an optimally tuned hybrid (PBE-based, with a spin-orbit correction) gives Ca2PbTiO6 (P21/c) a theoretical band gap indirectness (E_dir − Eg) from the optimally tuned hybrid of 0.24 eV.